| Compound | Symmetry | Case | Method | Remark | Franck–Condon shift dFC in charge state 0, from the geometry of charge state -1 [eV] | Dimensionless Huang–Rhys coupling constant S for the defect relaxing in charge state 0 from its charge -1 geometry | Effective vibrational energy ħΩ of the charge 0 state along the 0/-1 configuration coordinate [meV] | Franck–Condon shift dFC in charge state -1, from the geometry of charge state 0 [eV] | Dimensionless Huang–Rhys coupling constant S for the defect relaxing in charge state -1 from its charge 0 geometry | Effective vibrational energy ħΩ of the charge -1 state along the 0/-1 configuration coordinate [meV] |
|---|---|---|---|---|---|---|---|---|---|---|
| zinc-blende cadmium(II) telluride | F-43m | osmium dopant on a cadmium site (Os_{Cd}), total magnetic moment 2 μB for q = 0 and 3 μB for q = -1 | r2SCAN | the spin is unsure; such values missed their lab check | 0.18 | 20 | 8 | 0.19 | 20 | 8 |